crystal	space group	system	method	remark	result
tetragonal I1 Se2 Tl5	No. 140	(112) face, half a layer of Tl termination above Tl, from the bulk band edges	r2SCAN+rVV10	-	electron affinity (EA) 3.11 eV
tetragonal AuI (gold(I) iodide)	No. 138	(101) face, half a layer of Au termination above I, from the bulk band edges	r2SCAN+rVV10	-	electron affinity (EA) 3.80 eV
Y10RhAl3	P63/mmc	(10-10) surface, ending in half a plane of Y over Y	r²SCAN	-	mean in-plane tensile surface stress 1.3 N/m
tetragonal Ni1 Ru1 Y2	No. 123	(100) face, half a layer of NiRu termination above 2 Y	r²SCAN	-	γ_surf 1.83 J/m^2
orthorhombic Ag₂GeO₃ (silver metagermanate)	No. 19	(011) face, half a layer of Ag termination above Ag	r²SCAN	-	outward relaxation of surface Ag atoms relative to the slab center -0.71 Å
tetragonal Ga1 Nb2 Rh2 Sb1	No. 122	(001) face, half a layer of Rh termination above Nb₂GaSb	r²SCAN	-	vacuum work function 3.96 eV
monoclinic hafnium oxide	No. 14	pair made of a Sc-for-Hf substitution and a S-for-O substitution (Sc_{Hf}–S_{O})	HSE06	S_O–Sc_Hf(+5) may not be converged; a level of S_O–Sc_Hf may be missing	metastable (5+/4+) transition level above the valence band 1.91 eV; metastable (5+/4+) transition level below the conduction band 3.78 eV
wurtzite zinc oxide	-	pair made of a N-for-O substitution and an Al-for-Zn substitution (N_{O}–Al_{Zn})	r²SCAN	-	pair binding energy ((Al_{Zn}–N_{O})¹⁺ from Al_{Zn}¹⁺ + N_{O}⁰, > 0 is attractive) -0.07 eV; pair binding energy ((Al_{Zn}–N_{O})⁰ from Al_{Zn}¹⁺ + N_{O}¹⁻, > 0 is attractive) 0.63 eV
LaAs2P3	P21/m	C on P's site, site 4f at 0.38 0.59 0.02	HSE06	-	(0/1-) acceptor level above the valence band 0.02 eV; (0/1-) acceptor level below the conduction band 0.07 eV
rutile germanium dioxide	No. 136	pair made of a N-for-O substitution and an Al-for-Ge substitution (N_{O}–Al_{Ge})	r²SCAN	Al_Ge–N_O(+3) has rearranged away from the named sites	metastable (3+/2+) triple donor level above the valence band 0.61 eV
monoclinic Bi1 Rb1 S4 Si1	No. 14	(102̄) face, Bi termination above 2 S	r2SCAN+rVV10	-	mean in-plane tensile surface stress 0.0 N/m
tetragonal NaS₂ (sodium tetrasulfide)	No. 122	P-for-S substitution (P_{S}), Wyckoff position 16e at (0.12, 0.65, 0.65)	HSE06	-	(1+/0) donor level above the valence band 0.77 eV; (1+/0) donor level below the conduction band 2.32 eV; (0/1-) acceptor level above the valence band 1.34 eV; (0/1-) acceptor level below the conduction band 1.76 eV
rhombohedral O12 Tm6 U1	No. 148	Tm self-interstitial (Tmᵢ)	r2SCAN with HSE06 band edges	further charges may be stable	PL FWHM (300 K, hole capture, initial charge +2) 0.57 eV
rhombohedral Pd3 Te2	No. 155	(101̄1) face, PdTe termination above Pd	r²SCAN	-	vacuum work function 4.72 eV
Sr2Sn	Pnma	(101) surface, ending in Sr over Sn	r²SCAN	-	theoretical energy gap at the surface 0.00 eV
orthorhombic Bi2 O7 Sr2	No. 74	Sr-on-Bi antisite defect (Sr_{Bi}), crystallographic site 4d, (x, y, z) = (0.25, 0.25, 0.75)	HSE06	-	(0/1-) acceptor level above the valence band 1.58 eV; (0/1-) acceptor level below the conduction band 0.09 eV; (1-/3-) transition level above the valence band 1.60 eV; (1-/3-) transition level below the conduction band 0.07 eV
K2MgCl4	I4/mmm	(001) surface, ending in Cl over K, from the bulk band edges	r2SCAN+rVV10	-	IP 6.58 eV
tetragonal HfSiO₄ (hafnium silicate)	No. 141	(100) face, O termination above HfSiO₂	r²SCAN	-	position of filled surface states above the valence band edge 0.49 eV; energy of the lowest unoccupied surface state below the CBM 0.30 eV; mean in-plane tensile surface stress 2.9 N/m
beta-iron monoboride	No. 62	migration of the B interstitial, path: the easiest that leads in all three directions	r2SCAN on a learned potential's paths	-	energy barrier for 3D migration 1.52 eV
tetragonal Be1 C1 N2	No. 122	Al-for-Be substitution (Al_{Be})	HSE06	-	(1+/1-) transition level above the valence band 3.65 eV; (1+/1-) transition level below the conduction band 2.16 eV; (1-/3-) transition level above the valence band 4.97 eV; (1-/3-) transition level below the conduction band 0.83 eV
hexagonal Nb2 O9 Sr4	No. 176	hole self-trapping	r²SCAN	-	polaron binding energy 0.88 eV; energy level above the valence band maximum 2.45 eV; structural distortion energy ΔE_dist 1.57 eV
2H-molybdenum disulfide	No. 194	pair made of an O-for-S substitution and a Nb-for-Mo substitution (O_{S}–Nb_{Mo})	r²SCAN	-	lowest energy found at a separation of 3.98 Å relative to the nearest-neighbor pair (charge state -1) 0.21 eV; lowest energy found at a separation of 4.61 Å relative to the nearest-neighbor pair (charge state -1) 0.24 eV; lowest energy found at a separation of 5.08 Å relative to the nearest-neighbor pair (charge state -1) 0.19 eV
monoclinic Ca1 O6 Sr5	No. 12	(101̄) face, Ca1 O6 Sr5 termination above Ca1 O6 Sr5	r²SCAN	-	outward relaxation of surface O atoms relative to the slab center -0.08 Å; outward relaxation of surface Ca atoms relative to the slab center -0.15 Å; outward relaxation of surface Sr atoms relative to the slab center 0.00 Å
cubic Cd7 Hg1 Te8	No. 216	Te-on-Hg antisite defect (Te_{Hg})	HSE06	further charges may be stable	zero-phonon line (ZPL) for electron capture at q = +1 0.91 eV; Franck–Condon relaxation energy on electron trapping by the +1 charge state 0.39 eV; mean energy of the phonons coupled to electron capture by a center of charge +1 14 meV; lower-bound estimate of the Huang–Rhys parameter S for electron trapping in charge state +1 26.6; classical electron capture barrier for charge state +1 0.18 eV; free-to-bound emission peak (radiative electron capture, initial q = +1) 0.53 eV